First-principles data

formula; system; method; remark; result
SiOCH, modeled as methylated amorphous SiO2 with 2.8 Si-CH3 and 1.4 OH per nm²; reaction OH* + EtSH → SEt* + H2O (EtSH = ethanethiol), slab cell with a surface area of 1.45 nm²; r2SCAN+rVV10; "one patch of a glass that a learned potential made; the slab may have a lower form"; "H–O separation at the saddle point for the bond that forms 1.11 Å; Si–S separation at the saddle point for the bond that forms 2.40 Å; d_TS(S–H) of the bond cleaved in the reaction 1.77 Å; d_TS(Si–O) of the bond cleaved in the reaction 1.80 Å; TS imaginary frequency (lower bound) 567 1/cm; ZPE correction to the transition-state energy, relative to the separated reactants 0.00 eV"
amorphous HfO2 with 6.7 OH/nm²; "reaction C4H10O3P* + H2O → BuPO3H2 + OH* at a full inhibitor layer of butylphosphonic acid (bound by BuPO3H2 + OH* → PC4H10O3* + H2O; 3.3 per nm²), slab cell with a surface area of 1.19 nm²"; r2SCAN+rVV10; "one patch of a glass that a learned potential made; the saddle may be that of another motion"; "H–O separation at the saddle point for the bond that forms 0.98 Å; O–Hf separation at the saddle point for the bond that forms 1.98 Å; d_TS(O–H) of the bond cleaved in the reaction 2.80 Å; shorter of the two scissile oxygen–hafnium bond distances at the transition state 2.42 Å; oxygen–hafnium distance in the transition state for the longer of the two such bonds broken in the reaction 3.73 Å; TS imaginary frequency (lower bound) 388 1/cm"